{"formula": "LaSc2Ga3", "sg": "P4/mmm", "xc": "DFT (PBEsol)", "density of electronic states g(E) within roughly 0.2 eV on either side of the Fermi level [states/eV per atom]": 0.500, "VRH shear modulus G [GPa]": 37.80, "E_Hill [GPa]": 97.07, "elastic tensor component C11 [GPa]": 92.70, "elastic tensor component C12 [GPa]": 67.30, "elastic tensor component C13 [GPa]": 61.17}
{"formula": "YAl2GaN4", "sg": "Pm, no. 6", "xc": "DFT-LDA", "remark": "doubtful: it includes the strain energy of another functional's geometry", "ΔE_f [eV atom⁻¹]": -1.40}
{"formula": "BaLa2ZnTe5", "sg": "I4/mcm", "xc": "PET-MAD-S 1.6 (machine-learned potential)", "bulk modulus B_0 [GPa]": 40}
{"formula": "ordered AlP0.5Sb0.5", "sg": "R3m, no. 160", "case": "-4.5% equibiaxial strain in (10-10)", "xc": "CAM-B3LYP", "calculated minimum direct band gap [eV]": 3.284}
{"formula": "CdMg6S7", "sg": "R3m, no. 160", "xc": "r2SCAN meta-GGA", "ΔE_f [eV atom⁻¹]": -1.54}
{"formula": "PdAu2Zn2", "sg": "R-3m, no. 166", "case": "biaxially strained by -1.5% in the (0001) plane, cell otherwise fixed", "xc": "r2SCAN meta-GGA", "remark": "without LO-TO splitting", "highest phonon wavenumber at q = 0 (without LO–TO splitting) [cm^-1]": 198}
{"formula": "PdPtH6", "sg": "R-3, no. 148", "case": "+1.6% equibiaxial strain in (10-10)", "xc": "r2SCAN meta-GGA", "atomic volume [A^3/atom]": 8.7}
{"formula": "AuSnSb", "sg": "P213, no. 198", "xc": "r2SCAN meta-GGA", "minimum optical phonon frequency ω_min at the Γ point (imaginary modes negative) [cm^-1]": 51.47}
{"formula": "ScGa2Al2N5", "sg": "R3m, no. 160", "xc": "HSE12", "remark": "without LO-TO splitting", "highest phonon wavenumber at q = 0 (without LO–TO splitting) [cm^-1]": 828}
{"formula": "ZrNiCuAl", "sg": "F-43m", "case": "+1.5% biaxial strain in the (001) plane, other dimensions held", "xc": "MACE-MPA-0 (machine-learned potential)", "strain energy per atom [meV atom⁻¹]": 6.122, "average of the two in-plane principal stresses (tension taken as positive) [GPa]": 4.263}
{"formula": "VSe (vanadium monoselenide)", "sg": "P-6m2, no. 187", "case": "using the TiSe cell parameters", "xc": "r2SCAN meta-GGA", "calculated energy gap [eV]": 0.00}
{"formula": "WMoRh2", "sg": "P4/mmm", "xc": "PET-OMat-S (machine-learned potential)", "bulk modulus B_0 [GPa]": 270}
{"formula": "weberite-type La3TaO7", "case": "-1% [010] uniaxial strain", "xc": "r²SCAN+SOC", "atomic volume [A^3/atom]": 14.9}
{"formula": "Mg2CdZnTe4", "sg": "P-4m2, no. 115", "case": "+3% equibiaxial strain in (110)", "xc": "WC", "strain energy per atom [meV atom⁻¹]": 6.853, "average of the two in-plane principal stresses (tension taken as positive) [GPa]": 1.085}
{"formula": "Sc2SbSe", "sg": "P4/mmm, no. 123", "xc": "r2SCAN meta-GGA", "remark": "without LO-TO splitting", "highest phonon wavenumber at q = 0 (without LO–TO splitting) [cm^-1]": 260}
{"formula": "SnSi2", "sg": "Imma, no. 74", "case": "0.5 GPa", "xc": "GFN1-xTB (tight binding)", "atomic volume [A^3/atom]": 24.5}
{"formula": "ZrV2S3Se3", "sg": "P3m1, no. 156", "xc": "HSE06+D3(BJ)", "density of electronic states g(E) within roughly 0.2 eV on either side of the Fermi level [states/eV per atom]": 0.144, "spin polarization around the Fermi energy [%]": 74.97, "maximum site-projected spin moment [μB]": 1.315}
{"formula": "MnGa2O4 (manganese gallate)", "sg": "P-3m1, no. 164", "xc": "HSE06 hybrid DFT", "remark": "not the ground state; doubtful: it includes the strain energy of another functional's geometry", "ΔE_f [eV atom⁻¹]": -1.83}
{"formula": "OsPt5", "sg": "Cmmm, no. 65", "xc": "r2SCAN meta-GGA", "minimum optical phonon frequency ω_min at the Γ point (imaginary modes negative) [cm^-1]": 93.32}
{"formula": "ordered Sn0.5Si0.5O2", "sg": "I-4, no. 82", "xc": "HSE06 hybrid DFT", "calculated energy gap [eV]": 5.25}
{"formula": "Cs2PbCl2At2", "sg": "I4/mmm, no. 139", "xc": "DFT (PBEsol)", "ε_s": 11.4}
{"formula": "HfTiSi2O8", "sg": "I-4m2, no. 119", "case": "using the HfSnSi2O8 cell parameters", "xc": "r2SCAN meta-GGA", "mean NN distance [Å]": 1.713, "⟨d_NN⟩ (Ti site, 8-fold coordination) [Å]": 2.156}
{"formula": "Sr4Sn2TeSe5", "sg": "C2/m, no. 12", "xc": "HSE06 hybrid DFT", "calculated minimum direct band gap [eV]": 1.852, "harmonic average of the effective mass of holes over crystal directions [mₑ]": 0.454}
{"formula": "NbTaRuC", "sg": "P-6m2, no. 187", "xc": "SCAN+rVV10", "ΔE_f [eV atom⁻¹]": -0.43}